DFT results

A surface O atom (bonded to 3 La, and to Al of the adsorbate; 0.3 Å below the adsorbate-free surface's top heavy atom) beside the adsorbed product of the step O-AlMeCl* + H2O → O-AlCl(OH)* + CH4 (earlier: AlMe2Cl monomer binds at O-H and loses Me as CH4) on hydroxylated hexagonal La2O3(0001) (10.0 OH/nm²) (coverage = 0.83/nm2) was studied in r2SCAN on r2SCAN+rVV10 geometries (remark: one of several forms of this termination; the surface is metastable, as it has a lower form; the product may have lower forms; a little less sure, as it converged slowly), where its Bader charge of O (with the core hole, counting its charge) equals -0.88 e.
Within r2SCAN, the Si_Y–V_O pair in cubic Y2O3 (No. 206) (charge -1, on the Y site with 6 O at 2.25 to 2.33 Å, atom: O with 1 Si at 1.73 Å and 3 Y at 2.38 to 2.42 Å, 1.7 Å from the defect) is found to have a Bader charge of O (ground state) of -1.59 e and a change in the Bader charge of O (from the perfect crystal) of -0.12 e.
An O atom (in C3H8O3V; bonded to H and V; donating an H bond to O) of the adsorbed product of the step O-VO(OiPr)2* + H2O → O-VO(OH)(OiPr)* + iPrOH (earlier: VO(OiPr)3 binds at O-H and loses OiPr as iPrOH) on α-cristobalite SiO2(101) surface with 4.9 single silanol groups per nm² (coverage = 0.61/nm2) was studied in r2SCAN on r2SCAN+rVV10 geometries (remark: the product may have lower forms), where its Bader charge of O (ground state) equals -1.16 e, its Bader charge of O (with the core hole, counting its charge) equals -0.75 e and its adsorbate's gain of Bader electrons with the core hole (which overstates the charge transfer) equals 0.20.
Within r2SCAN on r2SCAN+rVV10 geometries, an O atom (in Cl2MoO2; bonded to Mo) of reacted MoO2Cl2 (turned into Cl3MoO2 (with Cl from the slab, on Si)) on Cl-terminated Si0.5Ge0.5(100)-(2×1) (one Cl per dimer atom) (coverage = 0.82/nm2) (remark: one random arrangement of the alloy; other products may be lower) is found to have a Bader charge of O (ground state) of -0.67 e.
Within r2SCAN on r2SCAN+rVV10 geometries, a surface O atom (bonded to 2 Ga, and to Al of the adsorbate; 0.2 Å below the adsorbate-free surface's top heavy atom; one of 2 alike) beside reacted AlMe2(OiPr) (split into C4H10AlO (on Ga and O) and CH3 (on Ga)) on bare β-Ga2O3 (010) surface (coverage = 0.73/nm2) (remark: the surface is metastable, as it has a lower form; other products may be lower) is found to have a Bader charge of O (ground state) of -1.41 e, a Bader charge of O (with the core hole, counting its charge) of -0.83 e and a range of the initial-state O 1s shifts over the like atoms (highest less lowest) of 0.05 eV.
An O atom (in C5O5W; bonded to C, and to Ti of the surface; one of 4 alike) of the adsorbed product of the step W(CO)6 → W(CO)5* + CO* on clean TiN(100) surface (coverage = 0.86/nm2) was studied in r2SCAN on r2SCAN+rVV10 geometries (remark: the program warned about the relaxation's electronic state; the product may have lower forms), where its Bader charge of O (ground state) equals -1.26 e, its Bader charge of O (with the core hole, counting its charge) equals -0.79 e and its adsorbate's gain of Bader electrons with the core hole (which overstates the charge transfer) equals 0.66.
Within r2SCAN on r2SCAN+rVV10 geometries, a surface O atom (bonded to Hf, and to Cl of the adsorbate; 0.6 Å above the adsorbate-free surface's top heavy atom) beside reacted ClF3 (split into ClF (on O) and 2 × F (on Hf)) on clean m-HfO2(001) (coverage = 0.95/nm2) (remark: the surface is metastable, as it has a lower form; other products may be lower) is found to have a Bader charge of O (ground state) of -0.88 e and a Bader charge of O (with the core hole, counting its charge) of -0.55 e.
Within r2SCAN on r2SCAN+rVV10 geometries, a surface O atom (bonded to 3 W, and to Hf of the adsorbate; 0.1 Å above the adsorbate-free surface's top heavy atom; one of 2 alike) beside the adsorbed product of the step Hf(NMe2)4 → Hf(NMe2)3* + NMe2* on (110) surface of tungsten with a 2×1 superstructure of oxygen in threefold hollows at half-monolayer coverage (coverage = 0.88/nm2) (remark: the product may have lower forms) is found to have a Bader charge of O (ground state) of -1.24 e, a Bader charge of O (with the core hole, counting its charge) of -0.82 e and a range of the initial-state O 1s shifts over the like atoms (highest less lowest) of 0.28 eV.
Within r2SCAN, the Al_Zr–Y_Zr pair in HfZrO4 (No. 7) (defect with net charge 0 in the polar orthorhombic polymorph, (001) planes occupied alternately by hafnium and zirconium) is found to have a Bader charge of O (one atom 1.1 Å from the defect's centre) of -0.81 e, a Bader charge of O (one atom 1.8 Å from the defect's centre, the lower in value of 2 sorts there) of -1.42 e, a Bader charge of O (one atom 1.8 Å from the defect's centre, the higher in value of 2 sorts there) of -0.79 e, a Bader charge of O (one atom 2.6 Å from the defect's centre) of -1.33 e, a Bader charge of O (one atom 2.8 Å from the defect's centre) of -1.35 e and a Bader charge of O (mean over 2 atoms 2.9 Å from the defect's centre, the lower in value of 2 sorts there) of -1.43 e.
Within r2SCAN on r2SCAN+rVV10 geometries, a surface O atom (bonded to 2 Al, and to Al of the adsorbate; 0.1 Å below the adsorbate-free surface's top heavy atom; one of 2 alike) beside the adsorbed product of the step O-H* + O-AlMe(OiPr)* → (O)2Al(OiPr)* + CH4 (earlier: AlMe2(OiPr) monomer binds at O-H and loses Me as CH4) on hydroxylated (0001) surface of α-Al2O3 with a bridging OH density of 15.3 nm⁻² (coverage = 0.73/nm2) (remark: the product may have lower forms) is found to have a Bader charge of O (ground state) of -1.65 e, a Bader charge of O (with the core hole, counting its charge) of -0.92 e and a range of the initial-state O 1s shifts over the like atoms (highest less lowest) of 0.05 eV.
Within r2SCAN on r2SCAN+rVV10 geometries, a surface O atom (bonded to H, and to Zr of the adsorbate; donating an H bond to Cl; level with the adsorbate-free surface's top heavy atom) beside reacted ZrCl4 (split into Cl3HOZr (with OH from the slab, on O) and Cl (on Ge)) on Ge(100)(2×1) with 0.5 ML OH and 0.5 ML H paired on each dimer, with OH confined to one side of the row (coverage = 0.78/nm2) (remark: other products may be lower) is found to have a Bader charge of O (ground state) of -1.28 e and a Bader charge of O (with the core hole, counting its charge) of -0.82 e.
A surface O atom (bonded to 3 Ti, and to Hf of the adsorbate; 1.8 Å below the adsorbate-free surface's top heavy atom; one of 2 alike) beside intact adsorbed HfBr4 on hydroxylated anatase TiO2(001) surface (4.7 terminal OH/nm²) (coverage = 0.78/nm2) was studied in r2SCAN on r2SCAN+rVV10 geometries (remark: the real surface's full reconstruction is left out), where its Bader charge of O (ground state) equals -1.27 e, its Bader charge of O (with the core hole, counting its charge) equals -0.81 e and its range of the initial-state O 1s shifts over the like atoms (highest less lowest) equals 0.07 eV.
Within r2SCAN on r2SCAN+rVV10 geometries, an O atom (bonded to O, and to 2 Cu of the surface; one of 2 alike) of intact adsorbed O2 on bare Cu(100) (coverage 0.99 per nm²) is found to have a Bader charge of O (ground state) of -0.56 e, a Bader charge of O (with the core hole, counting its charge) of -0.42 e and an adsorbate's gain of Bader electrons with the core hole (which overstates the charge transfer) of 0.78.
Within r2SCAN on r2SCAN+rVV10 geometries, an O atom (bonded to H and C) of intact adsorbed acetic acid on bare β-Si3N4 (10-10) surface (coverage = 0.76/nm2) (remark: at best metastable, as a reacted form is lower; a bond of the surface opens) is found to have a Bader charge of O (ground state) of -1.18 e, a Bader charge of O (with the core hole, counting its charge) of -0.70 e and an adsorbate's gain of Bader electrons with the core hole (which overstates the charge transfer) of 0.20.
A surface O atom (bonded to 2 Zr, and to Si of the adsorbate; 0.1 Å above the adsorbate-free surface's top heavy atom) beside intact adsorbed Si2Cl6 on clean m-ZrO2(-111) (coverage = 0.75/nm2) was studied in r2SCAN on r2SCAN+rVV10 geometries (remark: at best metastable, as a reacted form is lower), where its Bader charge of O (ground state) equals -1.49 e and its Bader charge of O (with the core hole, counting its charge) equals -0.90 e.
Within r2SCAN, the Al_Ge–Y_Ge pair in quartz-type GeO2 (charge state 0) is found to have a Bader charge of O (one atom 0.9 Å from the defect's centre) of -0.65 e, a Bader charge of O (one atom 1.2 Å from the defect's centre) of -0.81 e, a Bader charge of O (one atom 2.2 Å from the defect's centre) of -1.28 e, a Bader charge of Ge (one atom 2.7 Å from the defect's centre) of 2.49 e, a Bader charge of O (one atom 2.8 Å from the defect's centre) of -1.31 e and a Bader charge of O (one atom 3.0 Å from the defect's centre) of -1.27 e.
A surface O atom (bonded to H and 2 Zn; accepting an H bond from O; 0.1 Å above the adsorbate-free surface's top heavy atom) beside reacted iPrOH (split into C3H7O (on Zn) and H (on O)) on hydroxylated (0001) slab of wurtzite ZnO (bridging OH: 5.6 nm⁻²) (coverage = 0.92/nm2) was studied in r2SCAN on r2SCAN+rVV10 geometries (remark: the slab has an unscreened polarization field; other products may be lower), where its Bader charge of O (ground state) equals -1.30 e and its Bader charge of O (with the core hole, counting its charge) equals -0.81 e.
Interstitial O in Ti2CN (I41/amd) (most stable site, O takes a site of N and pushes that atom out, O next to 6 Ti and 1 C, one N atom moved from its own site to a site of C, host C displaced off the lattice sites) was studied in r2SCAN, where its Bader charge of O equals -1.36 e and its Bader volume of O equals 10.4 Å³.
Within r2SCAN on r2SCAN+rVV10 geometries, a surface O atom (bonded to Zn and Ga, and to Si of the adsorbate; 0.5 Å below the adsorbate-free surface's top heavy atom) beside intact adsorbed SiH2(NEt2)2 on non-crystalline InGaZnO4 carrying 6.9 OH per nm² of surface (coverage = 0.43/nm2) (remark: one small patch, and a learned potential made the glass; the surface is metastable, as it has a lower form; at best metastable, as a reacted form is lower; a bond of the surface opens) is found to have a Bader charge of O (ground state) of -1.45 e and a Bader charge of O (with the core hole, counting its charge) of -0.88 e.
Within r2SCAN on r2SCAN+rVV10 geometries, a surface O atom (bonded to H, and to Si of the adsorbate; donating an H bond to O; 0.6 Å above the adsorbate-free surface's top heavy atom) beside reacted SiCl2 (turned into Cl2HOSi (with OH from the slab, on Si)) on Si(100)(2×1) with 0.5 ML OH and 0.5 ML H paired on each dimer, with OH confined to one side of the row (coverage = 0.85/nm2) (remark: the surface is metastable, as it has a lower form; other products may be lower) is found to have a Bader charge of O (ground state) of -1.50 e and a Bader charge of O (with the core hole, counting its charge) of -0.93 e.
An O atom (bonded to N of the surface) of reacted O2 (split into O (on N) and O (on Si)) on a-Si2N2O whose surface holds 1.7 NH2, 3.4 OH and 3.4 NH per nm² (coverage = 0.85/nm2) was studied in r2SCAN on r2SCAN+rVV10 geometries (remark: one small patch, and a learned potential made the glass; the surface is metastable, as it has a lower form; other products may be lower), where its Bader charge of O (ground state) equals -0.34 e.
The C_O–W_In pair in bixbyite In2O3 (No. 206) (+1 charge state, on the indium site with 6 oxygen neighbors between 2.13 and 2.23 Å) was studied in r2SCAN, where its Bader charge of O (one atom 2.2 Å from the defect's centre) equals -1.24 e, its Bader charge of O (one atom 2.3 Å from the defect's centre) equals -1.23 e, its Bader charge of O (mean over 2 atoms 2.4 Å from the defect's centre) equals -1.27 e, its Bader charge of In (one atom 2.7 Å from the defect's centre) equals 1.86 e, its Bader charge of In (one atom 2.9 Å from the defect's centre) equals 1.85 e and its Bader charge of In (one atom 3.0 Å from the defect's centre) equals 1.84 e.
Within r2SCAN on r2SCAN+rVV10 geometries, an O atom (in CO; bonded to C) of reacted Mo(CO)6 (split into C5MoO5 (on Pt) and CO (on Pt)) on bare Pt(111) (coverage 0.94 per nm²) (remark: other products may be lower) is found to have a Bader charge of O (ground state) of -1.10 e, a Bader charge of O (with the core hole, counting its charge) of -0.69 e and an adsorbate's gain of Bader electrons with the core hole (which overstates the charge transfer) of 0.96.
Within r2SCAN, the Cl_C–O_i pair in 4H-SiC (4H polytype, charge +3, on the C site with 4 Si at 1.88 to 1.90 Å, atom: O with 1 C at 1.43 Å and 1 Si at 1.62 Å, part of the defect) is found to have a Bader charge of O (ground state) of -1.40 e.
The point defect O_i in NiSi (No. 62) (O at its preferred site, with 1 Si and 3 Ni in its coordination shell) was studied in r2SCAN, where its Bader charge of O equals -1.43 e and its Bader volume of O equals 9.7 Å³.
Within r2SCAN on r2SCAN+rVV10 geometries, an O atom (in Cl2MoO2; bonded to Mo, and to Sn of the surface) of reacted MoO2Cl2 (turned into Cl2FMoO2 (with F from the slab, on F and Sn)) on fluorinated (110) surface of rutile SnO2 with 4.7 terminal and 4.7 bridging F atoms per nm² (coverage = 0.78/nm2) (remark: other products may be lower) is found to have a Bader charge of O (ground state) of -1.08 e, a Bader charge of O (with the core hole, counting its charge) of -0.71 e and an adsorbate's gain of Bader electrons with the core hole (which overstates the charge transfer) of 0.29.
Within r2SCAN, an O atom (bonded to 1 Ti at 1.95 Å and 2 Zr at 1.99 to 2.49 Å; 2.8 Å from the defect's centre; 2.0 Å into the monoclinic ZrO2(010) from the electrode's outer plane) at F on N's site (in the electrode's outer plane) in a stack of monoclinic ZrO2(010) between TiN(001) electrodes with 5.5 more O per nm² (remark: one small model of the interface) is found to have a Bader charge of O (ground state) of -1.22 e and a gain of electrons on the atom with a core hole (in the bands within about 1 eV of the Fermi level) of 0.00.
Within r2SCAN, Hf on Al's site next to a vacancy of Al in rhombohedral LaAlO3 (R-3c) (charge -2) is found to have a Bader charge of O (one atom 0.3 Å from the defect's centre) of -1.30 e, a Bader charge of La (one atom 2.6 Å from the defect's centre) of 2.13 e, a Bader charge of O (mean over 2 atoms 2.6 Å from the defect's centre) of -1.46 e, a Bader charge of O (mean over 2 atoms 2.7 Å from the defect's centre) of -1.44 e, a Bader charge of O (mean over 4 atoms 2.9 Å from the defect's centre) of -1.45 e and a Bader charge of O (one atom 3.9 Å from the defect's centre) of -1.46 e.
Within r2SCAN, an excess oxygen atom in a-Ru50Zr50 (in one cell, at the most stable site, with nearby atoms Zr 2.18, Zr 2.18, Zr 2.22, Ru 2.23, Zr 2.33, Zr 2.60 Å away) (remark: a learned potential made the glass) is found to have a Bader charge of O of -1.41 e, a rough partial volume of O of 1.5 Å³ and a largest displacement of a host atom (one of Ru) of 0.33 Å.